Simulation summary

According to GAM, a monoclinic Ga₂Ti₂O₇(010) slab [P2₁/c] (9.8 Å thick layer) has an IP of 7.16 eV. At the MS1 level, Ti substituting for In in InGaAlSb3 [P2] (1 in 4) shows a total magnetic moment per cell of 1 μ_B and a highest spin moment of any atom of 0.937 μ_B. According to HSE06, an orthorhombic Al₂BAs₃(010) slab [Imm2] (5.7 Å thick layer) has a mean nearest-neighbor separation of 2.243 Å, a height difference between the highest and lowest nuclei in the film of 3.895 Å and a smallest interatomic separation of 2.154 Å. At the r²SCAN level, C substituting for N (site 5 of 5) in Sc5Al3N8 [Pmmm] (6.25% C) shows a cell parameter a of 3.038 Å, a cell length b of 4.424 Å, a unit-cell edge length c of 12.30 Å, an average distance from the dopant site to its 6 nearest neighbors of 2.246 Å and a relative change in volume per atom of 0.812 %. At the LDA level, In2AlN2As [P3m1] shows a D(E) averaged from about 0.4 eV below to about 0.4 eV above E_F of 0.088 states/eV per atom. According to HSE06, the neutral point defect Nᵢ in rhombohedral Pt₂PdSi₄ [R-3m] (28 atoms per supercell, pure elements as reference) (remark: doubtful: it includes the strain energy of another functional's geometry) has an E_form of 1.09 eV. According to HISS, an orthorhombic ordered In₀.₆Ga₀.₂Al₀.₂Sb(100) slab [Imm2] (4.5 Å thick layer) has an electron affinity of 3.72 eV. At the r²SCAN level, the (110) surface of FeP4 [C2221] (8.9 Å film) shows an electron affinity of 4.64 eV. At the vdW-DF-cx level, monoclinic Pt₂PdNi₃ [C2] shows a D(E) averaged from about 0.4 eV below to about 0.4 eV above E_F of 1.534 states/eV per atom, a spin polarization ratio near the Fermi energy of -42.96 % and a highest spin moment of any atom of 0.753 μ_B. According to r²SCAN, the point defect Si_Sn (site 3 of 3) in tetragonal Ru₅Sn₇ [I4mm] (substitution level 1/21) has a cell parameter a of 8.555 Å, a unit-cell edge length c of 6.343 Å, an average distance from the dopant site to its 5 nearest neighbors of 2.551 Å and a relative change in volume per atom of -1.222 %. At the vdW-DF3-opt2 level, a tetragonal Ir₄Ni(100) slab [I4/m] (14.9 Å thick layer) shows a vacuum work function of 5.30 eV. At the PBEsol level, a neutral Cu vacancy in MgCu6O8 [Fm-3m] (30-atom cell, from the pure elements) shows an E_form of 2.58 eV. According to PBEsol, triclinic Ir₆Cu₆Al₁₁Ga [P1] (middle dopant pair) has a D(E) averaged from about 0.4 eV below to about 0.4 eV above E_F of 0.096 states/eV per atom. According to HSE06, the (100) surface of Hg5S2Se2Te [I-4m2] (6.5 Å film) has an electron affinity of 4.34 eV. At the HSE06 level, the neutral point defect Sr_Ba in monoclinic Ba₂SrB₂O₆ [C2/m] (simulation box of 33 atoms) shows a calculated largest spacing between adjacent energy levels near the Fermi level of 5.252 eV and a calculated energy separation between the highest filled and lowest empty states of 5.252 eV. At the SevenNet-l3i5 (machine-learned potential) level, a trigonal Ni₇Cu₂(11-20) slab [P-31m] (8.5 Å thick layer) shows a surface formation energy of 2.07 J/m². At the PBEsol+DMFT level, a hexagonal TiCrAs(10-10) slab [P-62m] (17.0 Å thick layer) shows a calculated bandgap of 0.00 eV. At the MS1 level, rhombohedral HgPbO₃ [R-3] shows a calculated bandgap of 0.00 eV. At the HSE06 level, monoclinic AgCuAuI₄ [C2] shows a calculated bandgap of 0.00 eV. According to r²SCAN, the neutral point defect Gd_Mn in cubic GdV₄Mn₃O₁₂ [Im-3] (simulation box of 40 atoms) has a D(E) averaged from about 0.4 eV below to about 0.4 eV above E_F of 0.370 states/eV per atom, a spin polarization ratio near the Fermi energy of 99.27 %, a total magnetic moment per cell of 57 μ_B and a highest spin moment of any atom of 6.795 μ_B. At the Stillinger-Weber (force field) level, monoclinic ordered Cd₀.₂₅Hg₀.₂₅Zn₀.₅Te₀.₇₅Se₀.₂₅ [Pm] shows a mean atomic volume of 29.5 Å³ per atom. According to PBEsol, a monoclinic ordered CdS₀.₂Te₀.₈(010) slab [Cm] (6.8 Å thick layer) has an electron affinity of 3.82 eV. According to HSE06, the point defect Sb_As in monoclinic Ga₂AlPAs₂ [Cm] (substitution level 1/10) (remark: doubtful: it includes the strain energy of another functional's geometry) has a substitution energy E_sub of 0.78 eV. At the r²SCAN level, Cu substituting for Hg in HgMgSeTe [R3m] (1 in 7) shows a cell parameter a of 4.430 Å, a unit-cell edge length c of 21.55 Å, an average distance from the dopant site to its 4 nearest neighbors of 2.493 Å and a relative change in volume per atom of -2.663 %. At the PBEsol+D3 level, rhombohedral ZnSnS₃ [R-3] shows a CBM effective mass of 0.14 m_0. According to HSEsol, a (11-20)-oriented slab of ScCuO₂ (roughly 10 Å in thickness, outermost Sc sites occupied by In) has a calculated bandgap of 2.03 eV. At the HSE06 level, a tetragonal Rh₂Pd(100) slab [I4/mmm] (6.7 Å thick layer) shows a vacuum work function of 4.70 eV. According to r²SCAN, a hexagonal Ba₂Au₆Ge₃(10-10) slab [P-62m] (6.8 Å thick layer) has a surface formation energy of 0.71 J/m². At the PBEsol level, the point defect Pb_Ge in Hg2CuTi-type Mn₂CoGe (substitution level 1/8) (remark: doubtful) shows a substitution energy E_sub of 2.71 eV. At the r²SCAN level, the point defect Mn_Mg (next to 4 Mg and 12 Zn) in trigonal Mg₃IrZn₈ [P3m1] (substitution level 1/9) shows a D(E) averaged from about 0.4 eV below to about 0.4 eV above E_F of 0.239 states/eV per atom, a spin polarization ratio near the Fermi energy of -14.85 %, a total magnetic moment per cell of 2.448 μ_B and a highest spin moment of any atom of 3.958 μ_B. According to r²SCAN, a tetragonal Pd₂ZnIn₂(100) slab [P4/mbm] (6.9 Å thick layer) has a calculated bandgap of 0.00 eV. At the SevenNet-l3i5 (machine-learned potential) level, tetragonal Hf₂WGa₂ [P4/mbm] shows a formation energy of -0.32 eV per atom.